First-principles data

amorphous SiO2 with 4.1 OH per nm², N atom (in C8H20HfN2; bonded to 2 C and Hf; one of 2 alike) of the adsorbed product of the step O-H* + O-Hf(NEt2)3* → (O)2Hf(NEt2)2* + HNEt2 (earlier: Hf(NEt2)4 binds at O-H and loses NEt2 as HNEt2), coverage 0.69 per nm² | r²SCAN on r²SCAN+rVV10 geometries (remark: one small patch, and a learned potential made the glass; the surface is metastable, as it has a lower form; the product may have lower forms) | ground-state partial charge on N from Bader analysis -1.32 e | N Bader charge (core-hole state, incl. hole charge) -1.21 e | screening electrons gained by the adsorbate with the core hole (Bader count, which overstates charge transfer) 0.13 | difference between the highest and lowest initial-state N 1s shifts of like atoms 0.19 eV